DFT results

Within HSE06 on r2SCAN geometries, an O atom (bonded to 2 In and 1 Ga; 3.38 Å from the defect) at an O vacancy (charge +2; the missing O was bonded to 1 In, 1 Ga and 1 Zn; nearest metals Zn at 2.3 Å, In at 2.4 Å, Ga at 2.6 Å, In at 3.0 Å and In at 3.2 Å) in amorphous 2:3:1 indium-gallium-zinc oxide (remark: such values missed their lab check; a learned potential made the glass; includes a lasting rearrangement of the glass) is found to have a C_Q(¹⁷O) of 3.00 MHz.
Within DFT-HSE06, Pt adatom on a freestanding 1T-phase SnSe₂ monolayer (remark: the adatom has sunk in, nearly as a split interstitial; a hybrid suits the metal reservoir poorly; not checked against measurements) is found to have an E_f(q = 0), μ_Pt = μ(fcc Pt) of 0.27 eV.
A C atom (bonded to 3 H and C; one of 2 alike) of intact adsorbed ZnEt2 on a-HfO₂ with F coverage of 6.7 nm⁻² (adsorbed at an areal density of 0.84/nm²) was studied in HSE06 ΔSCF on r2SCAN+rVV10 geometries (remark: its lab check passed, but had no case like this; one small patch, and a learned potential made the glass; the surface is metastable, as it has a lower form; a bond of the surface opens), where its BE(C 1s) relative to E_vac of the surface prior to adsorption (single-line experimental calibration) equals 289.98 eV.
Within r2SCAN ΔSCF on r2SCAN+rVV10 geometries, a Zr atom (bonded to 4 N, and to 2 O of the surface) of intact adsorbed Zr(NMe2)4 on clean (1̄11) face of ZrO₂ in the monoclinic phase (adsorbed at an areal density of 0.75/nm²) (remark: its lab check passed, but had no case like this; its calibration, in a metal, may not carry over; at best metastable, as a reacted form is lower; less sure for a transition metal in a compound) is found to have a BE(Zr 3d5/2) relative to E_vac of the surface prior to adsorption (single-line experimental calibration) of 185.65 eV.
Within ωB97M-V with measured sublimation enthalpies, the reaction 1/2 [Cu(Me-amd)]2(g) + [Al(CH3)2Cl]2(g) → Cu(s) + Al(Me-amd)Cl2(g) + Al(CH3)3(g) + CH3(g) (Me-amd: N,N'-dimethylacetamidinate) (remark: this method missed its lab check) is found to have a ΔH_r at 298 K of 1.09 eV.
Within r2SCAN+rVV10, the etch step (*O)3SiF + HF(g) + H2O(g) → (*O)2SiF2 + *OH + H2O(g) (HF breaking the Si-O back bond, with H2O as the proton's relay) on a-SiO₂ surface at a coverage of 4.1 F nm⁻² (at the Si atom initially bonded to one F (1.56 Å) and three O (1.61, 1.62, 1.64 Å), 1.64 Å bond cleaved, 1.45 nm² surface cell) (remark: one patch of a glass that a learned potential made; one site of one small amorphous model; the surface is metastable, as it has a lower form) is found to have a transition-state shift in the cell's outward dipole moment, referenced to the surface before the step of -0.23 e Å and a change in supercell dipole along the outward surface normal, from the pre-reaction surface to the post-reaction surface free of gaseous products of 0.00 e Å.
Within DFT-r2SCAN, the vacancy–nitrogen complex (VS–NS) in 2H-tungsten disulfide (No. 194) (2H polytype, at the measured lattice, charge +1, C3v symmetry, local vibrational mode: the 2nd highest of 2) is found to have a mode kinetic energy fraction on the defect N of 0.75, a largest single-atom fractional contribution to the mode kinetic energy among the 3 W neighbors 1.94 Å away from the N of the defect of 0.05, a fraction of the mode's kinetic energy on a W atom 1.94 Å from the defect's N atom (2nd largest fraction among 3 such atoms) of 0.05, a kinetic energy fraction of the mode localised on the 3rd largest contributor of the 3 W neighbours at 1.94 Å from the defect N of 0.05 and a polar angle θ of the displacement relative to c (defect N) of 0 deg.
Within RPBE//rev-vdW-DF2, the surface step HI_ads → H_ads + I_ads on tetragonal MoSi₂(112) (Si-terminated) with 6.5 I per nm² preadsorbed (cell cross-section 1.24 nm^2) (remark: the layer has a lower arrangement that the search missed; the surface itself rearranges) is found to have a transition-state level on the energy profile, with the gas-phase reactant as zero of 1.08 eV and an E_TS(covered) − E_TS(clean), both relative to the gas phase of 0.87 eV.